* TaSi₂CGe₂ (P3m1, #156), -1.5% biaxial strain parallel to (0001): GGA-PBE strain normal to the (0001) plane 0.798 %
* L12 AgAu3 (Pm-3m), +1.5% biaxial strain in the (001) plane: PBE+SOC density of states within about 0.2 eV of the Fermi level 0.272 states/eV per atom, mean Fermi velocity 9.344 10⁵ m/s, energy relative to the unstrained cell 2.666 meV/atom, mean in-plane stress, positive in tension 1.396 GPa